MgSb4Te4 (space group R-3m) by r2SCAN+rVV10 => bulk modulus 31 GPa
NdMn₃V₄O₁₂ (space group Im-3) by r2SCAN+U => bulk modulus 216 GPa
Mn2Al9 (space group Cmcm) by r²SCAN => bulk modulus 86 GPa
TaV₄B₄ (space group I4/mmm) by r²SCAN => bulk modulus 250 GPa
Mn4PbAs2 (space group R-3m) by r²SCAN => bulk modulus 52 GPa
Fe₃Ga₅O₁₂ (space group Pm) by r²SCAN => bulk modulus 174 GPa
Ir₂Si₃Te₃ (space group R-3) by r2SCAN+rVV10 => bulk modulus 119 GPa
AgFe₃S₅ (space group P2₁) by r²SCAN => bulk modulus 32 GPa
Mn₂InC (space group P6₃/mmc) by r²SCAN => bulk modulus 136 GPa
Cr₆GaGe (space group Pm-3) by r²SCAN => bulk modulus 84 GPa
CdFe₄V₂O₁₂ (space group R3m) by r2SCAN+U => bulk modulus 142 GPa
SrMn₃O₄ (space group P-43m) by r2SCAN+U => bulk modulus 102 GPa